* PtAu2AgIn2 (space group R3m), at p = 3 GPa: r²SCAN a-axis lattice constant 4.115 Å, c lattice constant 25.33 Å, mass density 12.42 g/cm³, nearest-neighbor distance averaged over all atoms 2.727 Å, shortest Au–X distance (X in the first shell) 2.703 Å, maximum distance from Au to its first-shell neighbors 2.909 Å
* Y7Ni2TeSe (space group Imm2), -0.5% [001] uniaxial strain: GGA-PBEsol mean atomic volume 24 Å³/atom
* Rb2BaIrO4 (space group P-4m2): HSE theoretical E_gap 2.4 eV
* MgMnCu4Zn2 (space group P4/mmm), (100) in-plane biaxial strain of -3%: GGA-PBEsol mean atomic volume 12 Å³/atom
* CrPt6Au (space group P4/mmm), nonmagnetic calculation: r²SCAN a-axis lattice constant 3.906 Å, c lattice constant 7.907 Å, mass density 19.54 g/cm³, nearest-neighbor distance averaged over all atoms 2.711 Å
* Ti4ZrTe10 (space group P-3m1): optB88-vdW N(E) within ~0.4 eV of EF 0.518 states/eV per atom
* MoCu2B4 (space group Immm): PET-OMat-S (machine-learned potential) Hill-averaged shear modulus GH 73.84 GPa, Young's modulus E in the Hill approximation 198.3 GPa, Poisson's ratio (Hill) 0.343, polycrystalline longitudinal elastic wave velocity vl 6.618 km/s, vt (polycrystal) 3.236 km/s, Debye temperature from elastic wave velocities 521.1 K
* NiAuAl4 (space group P3m1): r²SCAN E_form -0.2 eV/atom
* Rh6PdPt (space group Cmmm): GGA-PBEsol (remark: without LO-TO splitting) highest phonon wavenumber at q = 0 (without LO–TO splitting) 249 cm⁻¹
* LiAlO2 (space group P63/mmc), at p = 4 GPa: MS-B86bl electron effective mass 0.49 m₀
* Tl2PbBr4 (space group C2/m), -1.2% [100] uniaxial strain: HSE a-axis lattice constant 14.79 Å, length of lattice vector b 4.409 Å, c lattice constant 9.427 Å, mass density 5.835 g/cm³, nearest-neighbor distance averaged over all atoms 3.115 Å, shortest Br–X distance (X in the first shell) 3.001 Å
* SnInBiTe4, sheet, +3% uniaxial strain along a shortest lattice vector: DFT-LDA E(ε) − E(0) 3.401 meV atom⁻¹, uniaxial stress (tension positive) 1.559 N/m
* C54 TiGe2 (space group Fddd), -0.5% biaxial strain in the (010) plane: DFT-LDA N(E) within ~0.2 eV of EF 0.363 states/eV per atom
* SrAg2Se2 (space group C2/c): GGA-PBEsol (remark: doubtful: it relaxed to a cell whose proportions differ from the given one's by over 8%) directional harmonic mean hole mass ⟨1/mh*⟩⁻¹ 0.599 m₀
* Ru4CuAl5 (space group P4/mmm), +1.5% [100] uniaxial strain: TASK N(E) within ~0.2 eV of EF 0.540 states/eV per atom
* CaTiCl5 (space group C2/c): vdW-DF2 (remark: doubtful: it includes the strain energy of another functional's geometry) E_form -2.4 eV/atom
* CBrN (space group Pmmn): HLE17 (remark: doubtful) directional harmonic mean hole mass ⟨1/mh*⟩⁻¹ 2.720 m₀
* C18H4Cl4As4S4 (space group P-1), +1.5% [001] uniaxial strain: r2SCAN+D4 theoretical E_gap 0.9 eV
* ScZr2Au3Al3 (space group Amm2), (001) in-plane biaxial strain of +2%: GGA-PBEsol mean atomic volume 19 Å³/atom
* Ta5Nb2 (space group I4/mmm), (001) in-plane biaxial strain of -4.5%: GGA-PBEsol (remark: doubtful: the average over energy may be far from the value at the Fermi level itself, and can even change the other way) N(E) within ~0.2 eV of EF 1.308 states/eV per atom
* FeNi3S4 (space group P-43m), +3% biaxial strain in the (001) plane: DFT-LDA net magnetic moment μ 0.1 μ_B/atom
* AlB2-type TiB2 (space group P6/mmm), +1.12% [1-100]/[11-20] shear strain: GGA-PBEsol N(E) within ~0.2 eV of EF 0.130 states/eV per atom, E(ε) − E(0) 0.998 meV atom⁻¹, shear stress τ 3.396 GPa
* PtNi3S6 (space group R3): r²SCAN mean atomic volume 15 Å³/atom
* Ta2Pd2GeSi (space group Pmc21): MACE-MPA-0 (machine-learned potential) E_form -0.5 eV/atom
* CuH (space group P63mc), +2.4% biaxial strain in the (0001) plane, other dimensions held: WC theoretical E_gap 0.7 eV
* CrPSiO (space group Pmc21), spins parallel: GGA-PBEsol net magnetic moment μ 0.9 μ_B/atom
* AgInTeSe (space group P1), P1 configuration, 58% heteroatomic pairs: MACE-MPA-0 (machine-learned potential) bulk modulus B0 38 GPa
* AgPtCuAl5 (space group P4mm): PET-OMat-S (machine-learned potential) E_form -0.3 eV/atom
* TaRhCoZn (space group I-4m2): GGA-PBEsol E_form -0.4 eV/atom
* 2H-CuGaO2 (space group P63/mmc), +1% [0001] uniaxial strain: GGA-PBEsol E(ε) − E(0) 1.401 meV atom⁻¹, σ (uniaxial, tension positive) 4.238 GPa
* Li2NiBr5 (space group Cm), (010) in-plane biaxial strain of +1.6%: HSE largest on-site spin moment 1.003 Bohr magnetons
* GaAl4P4As (space group R3m), +2.4% [0001]/[11-20] shear strain: GGA-PBEsol directional harmonic mean hole mass ⟨1/mh*⟩⁻¹ 0.326 m₀, median optical excitation energy 4.489 eV, E(ε) − E(0) 1.496 meV atom⁻¹, shear stress τ 0.958 GPa